{"compound": "fluorite-type PtIn2", "system": "+0.75% uniaxial strain along [110]", "method": "hybrid DFT (HSE06)", "lowest ω_opt(Γ) (< 0 if imaginary) [cm-1]": 133.8}
{"compound": "BaFeRhP2", "space_group": "I-4m2", "method": "hybrid DFT (HSE06)", "remark": "without LO-TO splitting", "highest optical phonon frequency at Γ [cm-1]": 413}